Computed values

## K2AgCu2Cl6 [C2/m]
r²SCAN+rVV10 results
net moment: 0.0 μB per atom

## Ni2Cu7 [P-31m]
DFT (r2SCAN) results
net moment: 0.0 μB per atom

## CeFe2Al8 [Pbam]
DFT (r2SCAN) results
net moment: 0.0 μB per atom

## YCr2B6 [Immm]
DFT (r2SCAN) results
net moment: 0.0 μB per atom

## K2ScNpS4 [P2/m]
r²SCAN+rVV10 results
net moment: 0.5 μB per atom

## CuBr2·4H2O [P21/c]
r²SCAN+U+rVV10 results
net moment: 0.0 μB per atom

## CrPd14Au [P4/mmm]
DFT (r2SCAN) results
net moment: 0.0 μB per atom

## YScTa2Ge2 [P4mm]
DFT (r2SCAN) results
net moment: 0.2 μB per atom

## TlBe2MoF8 [R-3]
r²SCAN+U results
net moment: 0.2 μB per atom

## CrVWO6 [P-31c]
r²SCAN+U results
net moment: 0.6 μB per atom

## CrCo3P4 [Pm]
DFT (r2SCAN) results
net moment: 0.0 μB per atom

## SrMnS2 [P21/c]
DFT (r2SCAN) results
net moment: 0.0 μB per atom

## CuMg14MnO16 [Pmmm]
r²SCAN+U results
net moment: 0.1 μB per atom

## Ba8GaGe2 [C2/m]
DFT (r2SCAN) results
net moment: 0.0 μB per atom

## Ta6PtSn [Pm-3]
DFT (r2SCAN) results
net moment: 0.1 μB per atom

## Y3CoGe2 [Pnma]
DFT (r2SCAN) results
net moment: 0.0 μB per atom

## SrFeBP2O8(OH)2 [C2/c]
r²SCAN+U results
net moment: 0.0 μB per atom

## Ba3NpZr2O9 [P-3m1]
DFT (r2SCAN) results
net moment: 0.0 μB per atom

## YCrIn5 [P4/mmm]
DFT (r2SCAN) results
net moment: 0.5 μB per atom

## Nb2WSe2S4 [Cm]
r²SCAN+rVV10 results
net moment: 0.0 μB per atom

## NaHg2OsO4 [I-4m2]
r²SCAN+rVV10 results
net moment: 0.0 μB per atom

## KV5S8 [Cm]
DFT (r2SCAN) results
net moment: 0.1 μB per atom

## SrLaGe [Pnma]
DFT (r2SCAN) results
net moment: 0.3 μB per atom

## EuGdCuS3 [Cmcm]
DFT (r2SCAN) results
net moment: 0.0 μB per atom